Relaxed structures from a DFT study of Mo on Si's site at the Si core of the 90° Shockley partial in SiC (F-43m)

They can include metastable forms and reference structures, such as a clean host or a free molecule. Learned potentials proposed many of the starting structures, and made any amorphous part.

The defect in the dipole's cell (C288MoSi287, charge -2, net moment 2 μB), relaxed in r2SCAN:
576
Lattice="15.0888 -15.1411 0.0158 16.9147 15.1411 -0.0209 0 0 12.3218" pbc="T T T"
C 12.052 -10.419 0.01
Si 13.833 -9.777 0.009
C 8.446 -7.88 0.018
C 13.823 -7.886 0.007
Si 15.606 -7.251 0.006
C 15.648 -5.364 0.006
C 20.926 -5.379 0.005
Si 22.698 -4.786 0.022
Si 6.613 -4.656 0.013
Si 12.104 -4.72 0.003
Si 17.432 -4.729 0.003
C 22.753 -2.9 0.023
C 27.842 -2.92 0.007
C 6.401 -2.773 0.009
C 12.237 -2.833 0.003
C 17.546 -2.842 0.001
Si 2.862 -2.19 0.011
Si 14.053 -2.203 0.003
C 2.597 -0.301 0.03
C 14.306 -0.316 0.003
Si 0.798 0.323 0.003
Si 5.972 0.42 0.01
C 16.284 2.213 -0.002
C 27.263 2.157 0.005
Si 18.082 2.844 -0.005
Si 29.038 2.83 -0.006
Si 12.819 2.881 -0.002
C 18.157 4.737 0
C 23.55 4.686 0.029
C 12.864 4.754 0.004
Si 25.35 5.337 0.006
Si 14.628 5.369 0.002
Si 19.952 5.36 0.005
C 9.338 7.237 -0.004
C 14.635 7.251 0.005
C 19.968 7.258 0.003
Si 11.102 7.845 0.019
Si 16.4 7.885 0
Si 21.759 7.898 0.008
C 11.08 9.71 0.047
C 16.36 9.774 -0.004
C 21.733 9.798 -0.003
Si 12.825 10.351 0.005
Si 18.125 10.41 -0.007
C 18.018 12.3 -0.015
Si 14.466 12.906 -0.018
Si 10.903 0.45 0.126
Si 23.54 2.761 0.065
Si 24.521 -2.324 0.17
C 25.055 -0.5 0.606
Si 8.781 0.474 1.149
C 26.588 -0.496 1.316
C 13.045 -12.937 1.547
C 14.734 -10.407 1.549
C 20.02 -10.352 1.534
Si 16.501 -9.767 1.548
C 16.489 -7.883 1.546
C 21.773 -7.88 1.537
Si 12.93 -7.255 1.55
Si 23.544 -7.296 1.549
Si 18.258 -7.244 1.544
C 18.293 -5.365 1.543
C 7.563 -5.286 1.548
Si 9.408 -4.684 1.524
Si 14.777 -4.728 1.547
Si 20.065 -4.749 1.545
C 20.153 -2.866 1.539
Si 11.389 -2.18 1.547
Si 16.704 -2.202 1.541
C 22.173 -0.379 1.49
C 16.945 -0.316 1.526
Si 18.763 0.315 1.497
Si 30.166 0.311 1.511
C 3.243 2.238 1.535
C 13.651 2.216 1.54
C 18.964 2.204 1.528
C 8.446 2.312 1.465
Si 15.428 2.847 1.539
Si 20.794 2.809 1.533
Si 4.963 2.923 1.52
Si 10.197 2.93 1.521
C 15.497 4.736 1.542
C 20.849 4.715 1.543
C 26.243 4.666 1.54
C 10.218 4.785 1.535
Si 6.692 5.403 1.506
Si 11.988 5.371 1.543
Si 17.276 5.367 1.54
C 17.291 7.26 1.541
C 22.67 7.258 1.549
Si 13.747 7.867 1.547
Si 19.072 7.894 1.54
C 13.711 9.746 1.548
C 19.038 9.79 1.536
Si 15.46 10.393 1.536
Si 20.821 10.44 1.535
C 15.364 12.279 1.524
Si 17.102 12.93 1.525
C 16.877 14.822 1.519
Si 14.806 -12.294 1.55
Si 11.13 -9.805 1.553
C 11.133 -7.896 1.551
Si 7.548 -7.219 1.558
C 12.975 -5.359 1.552
C 23.541 -5.447 1.558
Si 25.29 -4.841 1.624
C 3.795 -2.805 1.567
C 9.57 -2.816 1.56
C 14.897 -2.839 1.551
Si 21.923 -2.269 1.553
Si 26.962 -2.332 1.554
Si 5.579 -2.123 1.567
C 11.763 -0.308 1.59
C 5.295 -0.235 1.614
Si 13.505 0.322 1.559
Si 3.458 0.351 1.568
Si 26.264 2.731 1.552
Si 22.655 5.336 1.567
C 11.987 7.237 1.555
C 25.262 -2.997 1.714
C 24.381 2.11 1.656
Si 23.918 0.235 1.868
C 9.094 -0.284 2.892
Si 8.641 -2.123 3.024
C 29.271 -0.338 3.011
Si 21.339 0.273 3.018
Si 27.396 0.264 2.964
Si 7.576 2.943 3.01
C 7.576 4.801 3.04
C 15.705 -12.925 3.09
Si 17.454 -12.281 3.094
C 12.049 -10.427 3.09
C 17.389 -10.398 3.088
Si 13.831 -9.782 3.088
Si 19.143 -9.751 3.083
C 8.444 -7.884 3.097
C 13.824 -7.891 3.088
C 19.128 -7.881 3.084
Si 15.606 -7.254 3.086
Si 20.892 -7.271 3.079
Si 10.244 -7.242 3.094
C 15.65 -5.367 3.085
C 20.903 -5.414 3.084
C 10.275 -5.335 3.092
Si 22.667 -4.845 3.091
Si 12.094 -4.71 3.094
Si 17.433 -4.73 3.083
Si 6.66 -4.629 3.089
C 22.677 -3.019 3.088
C 27.844 -2.907 3.102
C 12.214 -2.813 3.117
C 17.544 -2.846 3.081
C 6.648 -2.663 3.082
Si 2.852 -2.195 3.094
Si 14.05 -2.196 3.1
Si 19.328 -2.219 3.077
C 2.605 -0.303 3.091
C 14.309 -0.312 3.111
C 19.55 -0.331 3.056
Si 0.811 0.324 3.073
Si 10.871 0.339 3.085
Si 16.109 0.321 3.085
C 11.016 2.233 3.058
C 16.289 2.212 3.077
C 21.659 2.16 3.096
C 27.238 2.162 3.065
C 5.814 2.361 3.065
Si 12.791 2.847 3.075
Si 18.088 2.842 3.072
Si 29.027 2.818 3.061
C 12.847 4.731 3.083
C 18.162 4.738 3.078
C 23.546 4.685 3.129
Si 25.35 5.333 3.086
Si 9.341 5.391 3.071
Si 14.62 5.358 3.081
Si 19.958 5.362 3.082
C 9.337 7.248 3.081
C 14.629 7.242 3.085
C 19.978 7.269 3.08
Si 11.106 7.841 3.101
Si 16.396 7.88 3.081
Si 21.774 7.912 3.083
C 11.089 9.695 3.129
C 16.357 9.769 3.077
C 21.764 9.835 3.074
Si 12.824 10.354 3.094
Si 18.122 10.407 3.074
C 18.012 12.297 3.069
Si 14.46 12.915 3.056
Si 6.002 0.508 3.207
Si 23.529 2.762 3.185
Si 24.356 -2.348 3.267
C 23.847 -0.514 3.73
Si 8.102 0.502 4.243
C 22.307 -0.5 4.403
C 26.73 -0.383 4.548
C 8.434 2.316 4.546
C 13.031 -12.942 4.623
Si 14.801 -12.3 4.628
C 14.73 -10.412 4.629
C 20.024 -10.359 4.63
Si 11.149 -9.785 4.632
Si 16.498 -9.771 4.627
C 11.146 -7.886 4.63
C 16.487 -7.887 4.626
C 21.775 -7.88 4.62
Si 12.938 -7.252 4.628
Si 23.545 -7.287 4.636
Si 7.548 -7.225 4.636
Si 18.255 -7.248 4.623
C 12.983 -5.361 4.627
C 18.289 -5.372 4.624
C 23.543 -5.431 4.644
C 7.554 -5.297 4.633
Si 20.06 -4.762 4.622
Si 9.377 -4.67 4.627
Si 14.783 -4.731 4.627
C 20.14 -2.89 4.62
C 3.805 -2.826 4.623
C 14.908 -2.845 4.63
C 9.416 -2.74 4.636
Si 21.907 -2.326 4.611
Si 26.956 -2.275 4.632
Si 16.709 -2.203 4.622
Si 5.582 -2.143 4.624
C 16.947 -0.317 4.621
Si 3.412 0.337 4.644
Si 13.443 0.334 4.644
Si 18.744 0.318 4.603
Si 30.145 0.308 4.571
C 3.247 2.232 4.621
C 13.639 2.219 4.62
C 18.952 2.209 4.617
Si 15.425 2.843 4.617
Si 20.775 2.824 4.62
Si 26.333 2.809 4.638
Si 4.974 2.913 4.618
Si 10.193 2.892 4.596
C 15.495 4.734 4.621
C 20.842 4.725 4.627
C 26.277 4.711 4.623
C 10.214 4.761 4.608
Si 22.647 5.346 4.649
Si 6.696 5.399 4.592
Si 11.983 5.363 4.625
Si 17.277 5.365 4.619
C 11.986 7.231 4.638
C 17.29 7.257 4.62
C 22.666 7.264 4.63
Si 13.747 7.862 4.627
Si 19.072 7.889 4.62
C 13.714 9.738 4.628
C 19.037 9.784 4.614
Si 15.46 10.394 4.616
Si 20.819 10.427 4.612
C 15.362 12.284 4.603
Si 17.102 12.931 4.604
C 16.877 14.824 4.585
Si 25.299 -4.83 4.683
C 25.276 -2.977 4.74
Si 11.316 -2.161 4.655
C 5.157 -0.278 4.677
C 11.582 -0.273 4.692
C 24.553 2.142 4.741
Si 24.985 0.26 4.954
C 7.82 -0.283 5.962
Si 21.513 0.263 6.049
Si 8.332 -2.139 6.098
C 19.641 -0.335 6.102
C 29.353 -0.342 6.126
Si 27.561 0.263 6.081
C 21.69 2.162 6.138
C 5.868 2.26 6.143
Si 7.586 2.929 6.099
C 7.576 4.788 6.126
Si 9.343 5.381 6.147
C 18.026 12.3 6.146
Si 14.464 12.905 6.143
C 15.702 -12.927 6.169
Si 17.452 -12.282 6.17
C 12.053 -10.422 6.172
C 17.389 -10.395 6.167
Si 13.833 -9.779 6.17
Si 19.142 -9.738 6.161
C 8.444 -7.879 6.179
C 13.826 -7.889 6.168
C 19.134 -7.865 6.162
Si 15.608 -7.253 6.167
Si 20.903 -7.252 6.16
Si 10.246 -7.242 6.167
C 15.652 -5.367 6.166
C 20.927 -5.379 6.166
C 10.281 -5.333 6.155
Si 22.698 -4.786 6.182
Si 6.607 -4.69 6.173
Si 12.101 -4.719 6.164
Si 17.435 -4.729 6.164
C 22.753 -2.9 6.184
C 27.84 -2.92 6.168
C 6.528 -2.799 6.168
C 12.212 -2.83 6.163
C 17.551 -2.842 6.161
Si 2.874 -2.193 6.172
Si 14.048 -2.202 6.164
Si 19.342 -2.216 6.152
C 2.605 -0.306 6.19
C 14.301 -0.316 6.164
Si 0.802 0.322 6.163
Si 16.099 0.323 6.151
Si 6.046 0.362 6.174
C 16.282 2.213 6.158
C 27.262 2.156 6.166
C 11.07 2.338 6.153
Si 18.081 2.844 6.155
Si 23.54 2.761 6.226
Si 29.038 2.827 6.155
Si 12.825 2.89 6.16
C 18.156 4.737 6.161
C 23.549 4.687 6.19
C 12.867 4.759 6.166
Si 25.35 5.336 6.167
Si 14.63 5.373 6.163
Si 19.952 5.359 6.165
C 9.338 7.238 6.157
C 14.636 7.253 6.166
C 19.968 7.258 6.163
Si 11.103 7.846 6.18
Si 16.401 7.886 6.16
Si 21.759 7.894 6.168
C 11.08 9.71 6.208
C 16.362 9.775 6.157
C 21.733 9.796 6.158
Si 12.825 10.351 6.166
Si 18.128 10.41 6.154
Si 24.521 -2.325 6.331
Si 10.915 0.487 6.299
C 25.054 -0.5 6.767
Si 8.815 0.497 7.331
C 26.588 -0.496 7.477
C 9.421 -2.733 7.605
C 8.445 2.316 7.625
C 13.046 -12.938 7.707
Si 14.807 -12.295 7.709
C 14.735 -10.408 7.709
C 20.024 -10.361 7.688
Si 11.131 -9.806 7.712
Si 16.501 -9.768 7.707
C 11.136 -7.897 7.706
C 16.49 -7.884 7.706
C 21.773 -7.88 7.697
Si 12.933 -7.257 7.708
Si 23.544 -7.296 7.71
Si 7.548 -7.224 7.723
Si 18.258 -7.244 7.703
C 12.978 -5.361 7.706
C 18.294 -5.366 7.704
C 23.541 -5.447 7.719
C 7.554 -5.292 7.711
Si 9.378 -4.664 7.673
Si 14.78 -4.73 7.705
Si 20.066 -4.749 7.706
C 20.154 -2.866 7.7
C 3.822 -2.808 7.717
C 14.903 -2.842 7.702
Si 21.924 -2.269 7.714
Si 26.962 -2.332 7.715
Si 11.359 -2.157 7.687
Si 16.707 -2.203 7.698
Si 5.615 -2.141 7.734
C 22.174 -0.379 7.65
C 16.946 -0.316 7.685
Si 3.47 0.346 7.72
Si 13.508 0.323 7.722
Si 18.764 0.315 7.657
Si 30.165 0.31 7.67
C 3.252 2.233 7.692
C 13.651 2.218 7.702
C 18.965 2.204 7.689
Si 26.263 2.731 7.713
Si 15.429 2.847 7.701
Si 20.794 2.809 7.694
Si 4.974 2.91 7.674
Si 10.2 2.938 7.687
C 15.497 4.737 7.703
C 20.848 4.715 7.704
C 26.242 4.667 7.701
C 10.218 4.79 7.699
Si 22.655 5.336 7.729
Si 6.692 5.404 7.665
Si 11.989 5.374 7.705
Si 17.277 5.368 7.702
C 11.988 7.239 7.717
C 17.292 7.261 7.702
C 22.669 7.258 7.711
Si 13.747 7.868 7.708
Si 19.074 7.894 7.702
C 13.712 9.746 7.709
C 19.041 9.791 7.697
Si 15.461 10.393 7.697
Si 20.824 10.436 7.699
C 15.364 12.279 7.683
Si 17.101 12.93 7.682
C 16.875 14.821 7.676
Si 25.29 -4.841 7.786
C 5.322 -0.252 7.767
C 11.762 -0.301 7.751
C 24.381 2.11 7.817
C 25.262 -2.997 7.875
Si 23.918 0.235 8.03
C 9.093 -0.273 9.068
Si 27.396 0.264 9.124
C 15.705 -12.925 9.247
Si 17.453 -12.28 9.249
C 12.049 -10.427 9.249
C 17.389 -10.398 9.245
Si 13.831 -9.782 9.248
Si 19.143 -9.751 9.238
C 13.825 -7.891 9.247
C 19.128 -7.881 9.241
Si 15.607 -7.254 9.246
Si 20.892 -7.271 9.24
Si 10.243 -7.239 9.24
C 15.651 -5.367 9.245
C 20.903 -5.414 9.245
C 10.273 -5.328 9.22
Si 12.095 -4.709 9.244
Si 17.433 -4.73 9.243
C 12.217 -2.813 9.237
C 17.544 -2.846 9.24
Si 2.853 -2.195 9.245
Si 14.053 -2.195 9.241
Si 19.328 -2.219 9.238
Si 8.635 -2.109 9.191
C 2.602 -0.303 9.239
C 19.551 -0.331 9.217
C 29.272 -0.338 9.171
Si 0.809 0.324 9.227
Si 16.113 0.321 9.245
Si 21.34 0.273 9.179
C 11.016 2.234 9.222
C 16.291 2.213 9.238
C 27.238 2.162 9.225
C 5.809 2.366 9.226
Si 12.792 2.847 9.239
Si 18.089 2.843 9.234
Si 29.027 2.818 9.221
Si 7.571 2.951 9.17
C 12.848 4.732 9.244
C 18.162 4.738 9.239
C 7.574 4.807 9.199
Si 25.351 5.333 9.249
Si 9.34 5.394 9.235
Si 14.62 5.359 9.243
Si 19.958 5.362 9.244
C 9.337 7.25 9.243
C 14.629 7.243 9.246
C 19.979 7.269 9.242
Si 16.397 7.881 9.242
Si 21.775 7.913 9.248
C 16.358 9.77 9.237
C 21.765 9.836 9.239
Si 18.123 10.408 9.235
C 18.013 12.297 9.221
Si 14.46 12.915 9.216
C 8.444 -7.882 9.259
Si 22.668 -4.845 9.253
Si 6.66 -4.627 9.262
C 22.677 -3.019 9.25
C 27.844 -2.906 9.263
C 6.647 -2.662 9.265
C 14.315 -0.313 9.268
Si 10.874 0.341 9.257
C 21.659 2.161 9.257
Si 23.529 2.763 9.347
C 23.546 4.686 9.29
Si 11.106 7.842 9.263
C 11.089 9.696 9.29
Si 12.825 10.354 9.255
Si 24.356 -2.348 9.428
Si 5.991 0.512 9.365
C 23.847 -0.514 9.891
Si 8.072 0.522 10.402
C 22.307 -0.5 10.564
C 9.555 -2.8 10.691
C 26.731 -0.382 10.709
Si 30.145 0.308 10.731
C 8.428 2.333 10.7
C 16.878 14.825 10.743
C 13.031 -12.941 10.783
Si 14.8 -12.299 10.788
C 14.73 -10.41 10.789
C 20.019 -10.348 10.786
Si 11.148 -9.783 10.79
Si 16.499 -9.77 10.787
C 11.143 -7.883 10.783
C 16.487 -7.886 10.787
C 21.775 -7.878 10.781
Si 23.545 -7.286 10.798
Si 7.548 -7.22 10.801
Si 12.936 -7.25 10.785
Si 18.255 -7.248 10.783
C 12.98 -5.358 10.781
C 18.288 -5.372 10.785
C 23.543 -5.43 10.805
C 7.562 -5.288 10.797
Si 20.059 -4.762 10.783
Si 25.299 -4.829 10.845
Si 9.402 -4.68 10.783
Si 14.78 -4.728 10.785
C 20.139 -2.889 10.781
C 3.78 -2.822 10.774
C 14.904 -2.843 10.783
Si 21.906 -2.326 10.772
Si 26.957 -2.274 10.793
Si 11.36 -2.178 10.796
Si 16.707 -2.202 10.78
Si 5.546 -2.119 10.793
C 5.124 -0.256 10.826
C 11.605 -0.283 10.845
C 16.949 -0.317 10.782
Si 3.391 0.346 10.798
Si 13.451 0.333 10.804
Si 18.744 0.318 10.764
C 3.235 2.24 10.779
C 13.642 2.218 10.781
C 18.953 2.209 10.778
Si 15.426 2.843 10.778
Si 20.775 2.824 10.782
Si 26.334 2.809 10.799
Si 4.959 2.929 10.776
Si 10.189 2.891 10.759
C 15.496 4.734 10.782
C 20.842 4.725 10.788
C 26.277 4.711 10.783
C 10.214 4.762 10.77
Si 22.648 5.348 10.811
Si 6.694 5.402 10.754
Si 11.983 5.362 10.787
Si 17.277 5.365 10.78
C 11.986 7.231 10.799
C 17.29 7.257 10.781
C 22.667 7.265 10.793
Si 13.747 7.862 10.788
Si 19.071 7.89 10.782
C 13.714 9.738 10.788
C 19.035 9.784 10.775
Si 15.46 10.394 10.776
Si 20.816 10.432 10.776
C 15.363 12.284 10.762
Si 17.102 12.932 10.761
C 25.277 -2.977 10.901
C 24.554 2.142 10.902
Si 24.985 0.26 11.115
C 7.692 -0.144 12.116
Si 21.512 0.263 12.21
Si 27.562 0.263 12.243
C 15.698 -12.925 12.331
Si 17.446 -12.278 12.333
C 17.388 -10.392 12.329
Si 19.141 -9.734 12.323
C 19.133 -7.863 12.324
Si 20.903 -7.251 12.322
Si 10.249 -7.246 12.327
C 10.294 -5.351 12.315
Si 19.338 -2.216 12.313
Mo 8.404 -2.106 12.275
C 19.64 -0.335 12.263
C 29.355 -0.341 12.287
Si 16.1 0.323 12.313
C 21.69 2.162 12.299
C 5.833 2.301 12.306
C 11.063 2.316 12.312
Si 7.575 2.925 12.262
C 7.573 4.788 12.289
Si 9.341 5.38 12.308
